Simulation summary

PBEsol run on KYbW2O8 (space group C2/c) (remark: the same as without the splitting, since it is a metal in PBEsol) finished: frequency of the highest optical mode at Γ with LO–TO splitting = 912 cm⁻¹
HSE06 run on scheelite-type calcium molybdenum oxide (space group I4_1/a) finished: frequency of the highest optical mode at Γ with LO–TO splitting = 943 cm⁻¹
r2SCAN+D4 run on rock-salt argentous fluoride (remark: the same as without the splitting, since it is a metal in r²SCAN+D4) finished: frequency of the highest optical mode at Γ with LO–TO splitting = 200 cm⁻¹ [measured: zone-centre LO phonon 9.6 THz, or 320 cm⁻¹ (NaCl structure)]
r2SCAN run on LiYF4 (space group I41/a) finished: frequency of the highest optical mode at Γ with LO–TO splitting = 597 cm⁻¹
vdW-DF3-opt2 run on C (carbon) (space group Fd-3m) (remark: the same as without the splitting, since it has no polar mode) finished: frequency of the highest optical mode at Γ with LO–TO splitting = 1298 cm⁻¹ [measured: zone-centre LO phonon 39.96 THz, or 1333 cm⁻¹ (diamond)]
PBEsol run on Ruddlesden-Popper Sr2TiO4 (space group I4/mmm) finished: frequency of the highest optical mode at Γ with LO–TO splitting = 724 cm⁻¹
vdW-DF-cx run on α-Li2IrO3 (space group C2/m) (remark: the same as without the splitting, since it is a metal in vdW-DF-cx) finished: frequency of the highest optical mode at Γ with LO–TO splitting = 599 cm⁻¹
r2SCAN+rVV10, harmonic run on rock-salt lanthanum monosulphide (space group Fm-3m) (remark: the same as without the splitting, since it is a metal in r²SCAN+rVV10) finished: frequency of the highest optical mode at Γ with LO–TO splitting = 264 cm⁻¹
r2SCAN+D3 run on Ta4AlC3 (space group P63/mmc) (remark: the same as without the splitting, since it is a metal in r²SCAN+D3) finished: frequency of the highest optical mode at Γ with LO–TO splitting = 688 cm⁻¹
revPBE+D3 run on xenotime terbium(III) phosphate finished: frequency of the highest optical mode at Γ with LO–TO splitting = 1149 cm⁻¹
optB88-vdW run on cubic europous fluoride (remark: the same as without the splitting, since it is a metal in optB88-vdW) finished: frequency of the highest optical mode at Γ with LO–TO splitting = 281 cm⁻¹ [measured: zone-centre LO phonon 347 cm⁻¹ (fluorite, 298 K)]
AM05 run on BiMnO3 (space group C2/c) (remark: the same as without the splitting, since it is a metal in AM05) finished: frequency of the highest optical mode at Γ with LO–TO splitting = 522 cm⁻¹